{"formula": "orthorhombic Ba₂Ca₃Mg₂", "sg": "Cmmm, No. 65", "xc": "DFT (r2SCAN)", "quadrupole coupling size (Mg) [MHz]": 0.495, "highest NQR line (Mg) [MHz]": 0.144}
{"formula": "tetragonal YFeRuB₂", "sg": "I-4m2, No. 119", "xc": "r2SCAN+SOC", "magnetic anisotropy constant [MJ/m³]": 1.82, "magnetic anisotropy energy [meV per magnetic atom]": 0.74, "magnetic anisotropy field [T]": 12, "magnetic hardness parameter": 3.97, "bound on the energy product [kJ/m³]": 29}
{"formula": "hexagonal KPuO₂(CO₃)", "sg": "P6₃/mmc, No. 194", "case": "300 K", "xc": "DFT (r2SCAN)", "median speed (heat carriers along the worst direction) [km/s]": 1.3, "median lifetime (heat carriers along the worst direction) [ps]": 4.6}
{"formula": "Cu2MgGeTe4", "sg": "I-42m", "xc": "GW (G₀W₀@r2SCAN)", "computed band gap [eV]": 0.92}
{"formula": "trigonal Mg₂Ga₂S₅", "sg": "P-3m1, No. 164", "xc": "r2SCAN+SOC", "undoped Seebeck coefficient (900 K) [μV/K]": -794}
{"formula": "cubic Tb₂Ru₂O₇ (terbium ruthenate)", "sg": "Fd-3m, No. 227", "case": "neutral vacant Ru site (VRu), Ru-rich limit", "xc": "DFT (r2SCAN)", "remark": "ends as Tb on Ru's site beside a vacancy of Tb", "formation energy [eV]": 3.91}
{"formula": "SrZrSe3", "sg": "Pnma", "xc": "HSE06+SOC", "undoped Seebeck coefficient (c, 300 K) [μV/K]": 132}
{"formula": "Cu2CdGeSe2S2", "sg": "Fmm2", "xc": "DFT (r2SCAN)", "rms displacement at 298 K (Ge, a) [Å]": 0.093, "rms displacement at 298 K (Ge, b) [Å]": 0.092, "rms displacement at 298 K (Ge, c) [Å]": 0.089, "rms displacement at 298 K (Se, a) [Å]": 0.108, "rms displacement at 298 K (Se, b) [Å]": 0.098, "rms displacement at 298 K (Se, c) [Å]": 0.099}
{"formula": "β-MgMoO4", "sg": "C2/m", "case": "interstitial Mg", "xc": "r2SCAN with HSE06 band edges", "remark": "further charges may be stable", "transition level above valence band (+1/0) [eV]": 4.02, "transition level below conduction band (+1/0) [eV]": 1.17}
{"formula": "F-43m CdSe(110) on F-43m ZnTe(110)", "xc": "r2SCAN+rVV10 with HSE06 band edges", "remark": "this method missed its lab check", "valence offset (film less substrate) [eV]": -0.74, "experimental value": "the interface of ZnTe with CdSe (zincblende): valence band offset = 0.64 eV (in size, film, type II alignment, x-ray photoelectron spectroscopy)"}
{"formula": "Ti2Pt2In", "sg": "P4/mbm", "xc": "DFT (r2SCAN)", "field gradient Vzz (Pt) [×10²¹ V/m²]": 16.7, "field gradient's asymmetry (Pt)": 0.99}
{"formula": "orthorhombic Ti₅MoIr₆", "sg": "Immm, No. 71", "xc": "DFT (r2SCAN)", "field gradient Vzz (Mo) [×10²¹ V/m²]": 1.75, "field gradient's asymmetry (Mo)": 0.57, "quadrupole coupling size (Mo) [MHz]": 0.928, "highest NQR line (Mo) [MHz]": 0.264}
{"formula": "LaPt on a SiO₂ substrate", "xc": "DFT (r2SCAN)", "remark": "a learned potential made the glass", "unrelaxed work of separation [J/m²]": 1.618}
{"formula": "tetragonal Mg₄Ir", "sg": "I4/m, No. 87", "xc": "DFT (r2SCAN)", "quadrupole coupling size (Ir) [MHz]": 89.5, "highest NQR line (Ir) [MHz]": 44.8}
{"formula": "RbGeVSe3", "sg": "P21/m", "xc": "r2SCAN+SOC", "orbital moments (spins along c, V) [μB]": -0.016}
{"formula": "tetragonal HfPtGa₅", "sg": "P4/mmm, No. 123", "xc": "DFT (r2SCAN)", "field gradient Vzz (Pt) [×10²¹ V/m²]": 3.67, "field gradient's asymmetry (Pt)": 0.00}